We ran r2SCAN meta-GGA on Sc$_8$TeO$_3$ in I4mm and found that its formation energy is -1.7 eV per atom.
When Ag$_2$GaBiGeO$_6$ in C2 is calculated with r2SCAN meta-GGA, the formation energy is -1.2 eV per atom.
When Cd$_2$TeSO$_8$ in P$\bar{4}$m2 is calculated with DFT (PBEsol), the formation energy is -1.1 eV per atom.
We ran HSE06 hybrid DFT on the strontium gallium aluminum sulfide SrGaAlS$_4$ in P4/nbm and found that its formation energy is -1.5 eV per atom.
When ScSnIO$_6$ in P312 is calculated with r2SCAN meta-GGA (remark: doubtful: two programs disagree under PBEsol), the formation energy is -1.7 eV per atom.
When MnNi2Al3 in P4/mmm is calculated with DFT (PBEsol), the formation energy is -0.5 eV per atom.
We ran BEEF-vdW on orthorhombic CaCdO8Ti4 in Amm2 (remark: doubtful: it includes the strain energy of another functional's geometry) and found that its formation energy is -2.7 eV per atom.
We ran SevenNet-0 (machine-learned potential) on Pt2Cu3 in I4/mmm and found that its formation energy is -0.1 eV per atom.
When Al$_2$Zr$_2$TeSe in P4mm is calculated with revTPSS, the formation energy is -0.3 eV per atom.
When the zirconium tungsten titanium carbide ZrW$_2$TiC$_4$ in C2/m is calculated with SevenNet-0 (machine-learned potential), the formation energy is -0.5 eV per atom.
When Re$_3$S$_4$Te$_2$ in P3m1 is calculated with DFT-LDA (remark: doubtful: it includes the strain energy of another functional's geometry), the formation energy is -0.2 eV per atom.
When the titanium niobium arsenide TiNbAs in P4/nmm is calculated with AM05 (remark: doubtful: it includes the strain energy of another functional's geometry), the formation energy is -0.5 eV per atom.
When the yttrium carbide Y$_3$C$_2$ in R$\bar{3}$m is calculated with MACE-MPA-0 (machine-learned potential), the formation energy is -0.3 eV per atom.
When the mercury zinc selenide HgZn$_6$Se$_7$ in R3m is calculated with r2SCAN meta-GGA, the formation energy is -0.7 eV per atom.
When C$_{10}$H$_{16}$N$_2$O$_3$S$_4$ in C2/c is calculated with PBEsol+D3 (remark: doubtful: it includes the strain energy of another functional's geometry), the formation energy is -0.2 eV per atom.
When Nb$_2$TaVPb$_4$Sb$_4$ in I4mm is calculated with PET-OMat-S (machine-learned potential), the formation energy is 0.3 eV per atom.
We ran DFT (PBEsol) on the potassium lithium niobium selenide KLiNb$_2$Se$_6$ in R3 and found that its formation energy is -0.8 eV per atom.
We ran N12 on BaMgAg$_2$Au$_3$ intermetallic in C2 and found that its formation energy is -0.3 eV per atom.
When W$_2$FePt$_9$ intermetallic in P4/mmm is calculated with r²SCAN-L (remark: doubtful), the formation energy is -0.1 eV per atom.
When Cu$_4$Ba$_2$SrCaBi$_4$ in C2/m is calculated with r2SCAN meta-GGA, the formation energy is -0.6 eV per atom.
We ran r2SCAN meta-GGA on OsSe4 in C2/m and found that its formation energy is -0.1 eV per atom.
When Sc$_5$AuAg$_4$ intermetallic in P4/mmm is calculated with optB86b-vdW (remark: doubtful: it includes the strain energy of another functional's geometry), the formation energy is -0.4 eV per atom.
We ran optB88-vdW on RhIn3 in P42/mnm (remark: doubtful: it includes the strain energy of another functional's geometry) and found that its formation energy is -0.2 eV per atom.
We ran r2SCAN meta-GGA on the scandium iridium ruthenium boride ScIrRuB$_2$ in I$\bar{4}$m2 and found that its formation energy is -0.7 eV per atom.